First-principles data

* orthorhombic silver iron fluoride AgFe$_2$F$_8$ in Pmna: DFT-HSE06 average altermagnetic spin splitting (HSE06) 0.128 eV
* trigonal Ra$_3$SrSi$_2$O$_8$ in P-3m1: DFT-r2SCAN calculated energy band gap 4.77 eV
* trigonal DyYbHf intermetallic in P312: DFT-r2SCAN crystal density 9.52 g/cm^3, total density of states (TDOS) at E$_F$ 1.09 per eV per atom
* monoclinic copper nickel fluoride Cu$_2$NiF$_8$ in C2: r²SCAN+U net magnetization 0.00 Bohr magnetons per atom
* Cr7Ge in C2/m: DFT-r2SCAN V/N 13.6 Å³ per atom
* Cu5FeO4 in P-1, transition: Curie: HSE06 fit to orders mean-field T$_C$ from exchange constants fitted to HSE06 energies of magnetic configurations 1107 K, θ$_{CW}$ (HSE06, fit to magnetic configurations) -1222 K, width of the magnon spectrum from mapping HSE06 energies of magnetic orders onto a spin model 120 meV
* CaTiAs2 in R-3m: DFT-r2SCAN net magnetization 0.00 Bohr magnetons per atom
* monoclinic Ba$_3$Sb$_2$P$_4$ in P2$_1$/c: DFT-r2SCAN crystal density 4.65 g/cm^3, decomposition energy (negative if stable) 62 meV/atom, E$_{coh}$ 3.66 eV/atom
* tetragonal NaLi$_2$Mn$_4$N$_3$S in P4mm: DFT-r2SCAN net magnetization 0.00 Bohr magnetons per atom
* orthorhombic magnesium hafnium platinum antimonide MgHfPt$_2$Sb$_2$ in Pmn2$_1$: r²SCAN+rVV10 crystal density 11.57 g/cm^3, E$_{coh}$ 5.02 eV/atom, total density of states (TDOS) at E$_F$ 0.443 per eV per atom
* La2CuSiN4 in I-4: DFT-r2SCAN net magnetization 0.12 Bohr magnetons per atom
* Nowotny–Juza LiZnP: LAK net magnetization 0.00 Bohr magnetons per atom